Computed values

Crystal, Symmetry, Case, Theory, Remark, Result
Rb3K3OTe2, Fmm2, -, MACE-MPA-0 (machine-learned potential), -, formation energy per atom -1.01 eV per atom
Al6AgCuNi4, "C2/m, #12", fixed Ti4CuAgAl6 cell, DFT-LDA, -, "near-Fermi-level density of states (DOS, window half-width ≈ 0.4 eV) 0.465 states/eV per atom"
RhYSe, "F-43m, #216", -, SevenNet-0 (machine-learned potential), -, lowest zone-center optical phonon frequency (negative if imaginary) 111.0 cm^-1
PbCs2F6, "P-3m1, #164", pressurized to 4.5 GPa, PBE0, -, calculated minimum direct band gap 6.788 eV
Al8CdCaO14, "C2, #5", "[010] axis strained by +1.5%, remaining dimensions unchanged", DFT (PBEsol), -, εs 21.3
MnTi3Ba2As4O2, "Fmmm, #69", -, r2SCAN meta-GGA, doubtful, bulk modulus B0 76 GPa
K4IBrCl2F4, "Amm2, #38", (001) plane strained biaxially by -1.5%, DFT (PBEsol), without LO-TO splitting, top zone-centre optical mode 359 cm^-1
Ba2LaRuO6, R-3, "+2% uniaxial strain along [11-20], other dimensions held", DFT (PBEsol), not the ground state, lowest zone-center optical phonon frequency (negative if imaginary) 47.01 cm^-1
rock-salt chromium monocarbide, -, (110) plane strained biaxially by +0.8%, r2SCAN meta-GGA, -, density 5.956 g/cm^3; ⟨dNN⟩ 2.068 Å; minimum first-shell distance around Cr 2.068 Å; distance from Cr to its farthest first-shell neighbor 2.086 Å; strain component in the direction normal to (110) -0.872 %
SrP6, Fddd, -, mBJ, -, calculated E_gap 0.00 eV
Zn3Cd3SeTe5, "P3m1, #156", +2% uniaxial deformation along [0001], DFT (PBEsol), -, mean atomic volume 30.3 A^3/atom
Cd4SSe2Te, "R3m, #160", -, r2SCAN meta-GGA, -, mean atomic volume 23.5 A^3/atom